When tetragonal aluminum orthotantalate (AlTaO₄) in I4₁/a is calculated with PBEsol, the lowest zone-centre optic mode frequency (negative when imaginary) is 166.5 cm⁻¹, the average high-frequency dielectric constant is 5.071, the zero-frequency electronic refractive index (directional average) is 2.252 and the signed birefringence (n_ε − n_ω) is 0.016.
When BaAuSn in P-6m2 is calculated with r2SCAN (remark: doubtful: it relaxed to a cell whose proportions differ from the given one's by over 8%), the lowest zone-centre optic mode frequency (negative when imaginary) is 63.72 cm⁻¹.
When hexagonal TaCuSn in P6₃/mmc is calculated with PET-OMAD-S (machine-learned potential), the formation energy per atom is 0.08 eV per atom.
We ran MS-PBEl on VRh3 in R-3m and found that its electronic density of states near the Fermi level (within about 0.4 eV) is 0.626 states/eV per atom.